Computed values

Sr2F3Cl (R3m); DFT (r2SCAN) (remark: doubtful: it includes the strain energy of another functional's geometry); formation energy from the elements -3.84 eV per atom
Ti2Si2MoC5 (R3m, #160); DFT (PBE); formation energy from the elements -0.02 eV per atom
corundum-type Ti2O3 (R-3c); DFT (r2SCAN) (remark: doubtful: it includes the strain energy of another functional's geometry); formation energy from the elements -3.18 eV per atom; vs measured: formation enthalpy = -1536 kJ/mol (298 K)
SnPbSi (Pm, #6); LAK (remark: doubtful: it includes the strain energy of another functional's geometry); formation energy from the elements 0.27 eV per atom
spinel ZnIn2O4 (Fd-3m); DFT (PBE); formation energy from the elements -1.51 eV per atom
ScGa3Al2As6 (P3m1, #156); DFT (PBEsol); formation energy from the elements -0.41 eV per atom
CdZnSiO4 (Pmc21); DFT (PBEsol); formation energy from the elements -1.84 eV per atom
GeSiC2 (P3m1, #156); PET-OMAD-S (machine-learned potential); formation energy from the elements 0.07 eV per atom